Simulation summary

At the HSE06 hybrid DFT level, the Au-B pair (Au_Si–B_Si) in diamond cubic Si (Fd-3m) (charge 0, spin 1, about C1 symmetry, nucleus: Si with 4 Si at 2.35 to 2.36 Å, 6.81 Å from the atom with the most spin) (remark: the ground state is unsure) shows a net unpaired spin inside the atomic Voronoi polyhedron of 0.030 electrons, a Ns↑ − Ns↓ in the atom's PAW sphere of 0.002 electrons, an integrated p spin density inside the atomic PAW sphere of 0.012 electrons and a d-orbital spin population in the atom's PAW sphere of 0.001 electrons. At the PBEsol on HSE06 geometries level, a Hf vacancy defect (Vac_Hf) in m-HfO2 (charge -3, spin 1/2, about C1 symmetry, nucleus: Hf with 7 O at 2.05 to 2.25 Å, 4.05 Å from the atom with the most spin) (remark: this charge is never the stable one) shows a net unpaired spin inside the atomic Voronoi polyhedron of 0.008 electrons.